Calculated properties

ScGaN<sub>2</sub> (space group P3m1, no. 156) was studied in GW (G0W0@PBE), where its computed smallest valence-to-conduction band gap at the same k-point equals 3.445 eV.
omeiite (OsAs<sub>2</sub>) (space group Pnnm, no. 58) was studied in HSE06, where its computed smallest valence-to-conduction band gap at the same k-point equals 1.646 eV.
Within HSE06, Al2PAs (space group P3m1) (+3.6% biaxial strain in the (0001) plane, other dimensions held) is found to have a computed smallest valence-to-conduction band gap at the same k-point of 2.196 eV.
Li<sub>2</sub>CaSiO<sub>4</sub> (space group I-42m, no. 121) was studied in LAK, where its computed smallest valence-to-conduction band gap at the same k-point equals 6.849 eV.
ZnO (ε<sub>biax</sub> = -2.4% in the (0001) plane) was studied in PBEsol, where its computed smallest valence-to-conduction band gap at the same k-point equals 0.681 eV. In the lab, unstrained ZnO (P63mc) shows a band gap of 3.2 eV (bulk).
wurtzite SiC (+2.25% [0001]/[11-20] shear strain) was studied in PBE0, where its computed smallest valence-to-conduction band gap at the same k-point equals 5.824 eV. In the lab, unstrained SiC (cubic, F-43m) shows a smallest direct gap of 6.0 eV (300 K).
NaI (space group Fm-3m, no. 225) (at 0.5 GPa) was studied in HSE06@PBE, where its computed smallest valence-to-conduction band gap at the same k-point equals 4.741 eV. Experimentally, NaI (Fm-3m) at ambient pressure has a band gap of 5.8 eV.
AlAs (ε = +1% along [001], all other strain components zero) was studied in PBE0, where its computed smallest valence-to-conduction band gap at the same k-point equals 3.434 eV. Experimentally, unstrained AlAs (F-43m) has a smallest direct gap of 3.13 eV.
Within LAK, NaNSiO (space group R3m, no. 160) is found to have a computed smallest valence-to-conduction band gap at the same k-point of 0.472 eV.
Within PBEsol, CaC<sub>2</sub>-I (space group I4/mmm, no. 139) ([110] axis strained uniaxially by +0.5%) is found to have a computed smallest valence-to-conduction band gap at the same k-point of 2.166 eV.
cubic CdSe (space group F-43m, no. 216) was studied in GW (G0W0@PBE), where its computed smallest valence-to-conduction band gap at the same k-point equals 1.278 eV. Experiment gives it a band gap of 1.7 eV (sphalerite, 300 K, direct).
Within HSE06, BAlSb<sub>2</sub> (space group P-4m2, no. 115) is found to have a computed smallest valence-to-conduction band gap at the same k-point of 0.592 eV.
Within PBEsol, CdZn<sub>2</sub>SSe<sub>2</sub> (space group I-4m2, no. 119) (lattice fixed to that of MgZn<sub>2</sub>SSe<sub>2</sub>) is found to have a computed smallest valence-to-conduction band gap at the same k-point of 1.113 eV.
Within GW (G0W0@PBE), NaMgAs (space group P4/nmm, no. 129) (ε<sub>biax</sub> = -1% in the (001) plane) is found to have a computed smallest valence-to-conduction band gap at the same k-point of 1.921 eV.
Within PBEsol, SnSi<sub>3</sub> (space group Fmm2, no. 42) (+1% biaxial strain in (001), no Poisson relaxation) (remark: doubtful: the gap is so narrow that the bands may be crossed or inverted) is found to have a computed smallest valence-to-conduction band gap at the same k-point of 0.243 eV.
Mg<sub>2</sub>SiO<sub>4</sub> (space group Fd-3m, no. 227) (at 2.5 GPa) was studied in HSE06@PBE, where its computed smallest valence-to-conduction band gap at the same k-point equals 7.102 eV. When Mg2SiO4 (forsterite, Pnma) at ambient pressure is measured, the band gap is 8.7 eV (300 K, normal-incidence specular reflectance).